First-principles data

| Formula | Space group | Case | experimental value | Method | Result |
|---|---|---|---|---|---|
| Ag6ZnSn | Pmm2 | - | - | PBEsol+SOC | theoretical E_gap 0.0 eV |
| Pb2AsI | Amm2 | P = 3 GPa | - | DFT (LDA) | volume per atom 28 Å³ per atom |
| GeSe | - | two-dimensional structure, uniaxially strained by +0.75% along a shortest lattice vector | - | revTPSS | electron band mass 0.17 mₑ |
| HfSiO4 | Imm2 | - | HfSiO4 (amorphous): band gap = 6.0 eV | HSEsol | theoretical E_gap 6.4 eV |